compound & symmetry & method & density of states N(E) averaged over approximately EF ± 0.2 eV [states/eV per atom] & Fermi-surface average of vF [10⁵ m/s] & energy relative to the rutile phase [meV atom⁻¹] \\
\hline
PbO2 & Fm-3m, No. 225 & DFT (PBEsol) & 0.284 & 2.151 & 79.99 \\